Task: estimate the GGA-PBEsol result for MgSc2C2 in P-3m1.
Answer: volume 13.1 Å³/atom